Simulation summary

AlMe2Cl adsorbed on bare Si(111), with adatoms and rest atoms (2×2), coverage 0.65 per nm², intact / CCSD(T)-corrected RPA+rSE//r2SCAN+rVV10 (remark: not checked against measurements; partly dissociated, with a bond stretched by over 18%; counts from the monomer, though the vapour can be largely dimers; at best metastable, as a reacted form is lower in r2SCAN+rVV10) / adsorption energy (negative if bound) -1.61 eV
gallium monoarsenide (GaAs) (space group F$\bar{4}$3m), S dopant on the As sublattice at the Ga-core Lomer dislocation (pure edge), Burgers vector 1/2⟨110⟩, line along ⟨110⟩, glide plane (001), core structure: 5/7 ring, one defect per 16.0 Å of line / HSE06 on r2SCAN geometries (remark: the same calculation in r2SCAN missed its lab check in Si; includes the potential of a charged line, which depends on the cell; the crystal between the cell's cores is strongly sheared) / binding energy to the dislocation (positive if they attract, Fermi level 0.28 eV above the valence band) 1.10 eV / binding energy to the dislocation (positive if they attract, Fermi level 0.69 eV above the valence band) 1.10 eV
bare TiN(100) versus amorphous Si3N4 with 4.3 NH2 and 4.3 NH per nm², initial uptake of (1-ethyl-1,4-cyclohexadiene)(ethylbenzene)ruthenium after the inhibitor trimethoxy(propyl)silane (100 Pa; a full layer wherever it stays), precursor at 10 Pa / transition-state theory on optB88-vdW//r2SCAN+rVV10 (no better than guessing on published processes) (remark: r2SCAN+rVV10 missed its lab check on sticking probabilities; first steps on ideal surfaces, not a film's selectivity; one patch of a glass that a learned potential made; the limits are for a further step that takes 1 s or no time; the slab has a lower form; this approach missed its lab check on selectivity) / lower limit of log10 of the uptake rate on TiN(100) over that on Si3N4 (150 °C) -12.7 / lower limit of log10 of the uptake rate on TiN(100) over that on Si3N4 (250 °C) 5.0 / lower limit of log10 of the uptake rate on TiN(100) over that on Si3N4 (350 °C) 4.4 / upper limit of log10 of the uptake rate on TiN(100) over that on Si3N4 (150 °C) -6.1 / upper limit of log10 of the uptake rate on TiN(100) over that on Si3N4 (250 °C) 8.8 / upper limit of log10 of the uptake rate on TiN(100) over that on Si3N4 (350 °C) 6.5
rhodium monosilicide (RhSi) (space group P2$_{1}$3), freestanding nanowire (growth direction [100], diameter 1.06 nm), 32-atom Rh$_{16}$Si$_{16}$ repeat unit / RPBE on rescaled r2SCAN geometries (remark: this method missed its lab check on elements' work functions) / work function 4.63 eV
the gas-phase dissociative ionization e⁻ + InH2(OMe) → InH2 + OCH3⁺ (rearranged) + 2 e⁻ / CCSD(T)//ωB97X-D3(BJ) (remark: not checked against measurements) / thermochemical threshold energy at 0 K 10.57 eV
NH$_{2}$/NH-terminated β-Si$_{3}$N$_{4}$(0001) (6.0 NH$_{2}$ nm⁻², 6.0 NH nm⁻²), reaction N-H* + MoCl5 → N-MoCl4* + HCl (first ligand exchange), in-plane supercell area 1.50 nm² / r2SCAN+rVV10 / zero-point correction to the activation barrier (from the adsorbed state) -0.05 eV / zero-point correction to the transition-state energy (relative to the separated reactants) 0.00 eV / zero-point correction to the adsorption energy before reaction 0.04 eV
substitutional fluorine impurity (F_O) in amorphous In-Ga-Zn-O of composition In:Ga:Zn = 1:3:6, n-type limit (E$_{F}$ at the CBM), chemical potentials set by ½F$_{2}$ and ½O$_{2}$, original first shell of the O site: Ga at 1.82 Å, Zn at 1.87 and 1.94 Å / HSE06 (relaxed in HSE06) (remark: a learned potential made the glass; not checked against measurements; one site in one model) / formation energy (charge +1) -0.39 eV / formation energy (charge -1) 0.75 eV
an isolated pair of neutral Te and Pt atoms, lowest electronic state found / scalar-relativistic r2SCAN / highest occupied orbital energy (0.9 Å apart) -5.99 eV / highest occupied orbital energy (1 Å apart) -6.31 eV / highest occupied orbital energy (1.1 Å apart) -5.91 eV / highest occupied orbital energy (1.2 Å apart) -5.22 eV / highest occupied orbital energy (1.3 Å apart) -5.19 eV / highest occupied orbital energy (1.4 Å apart) -5.52 eV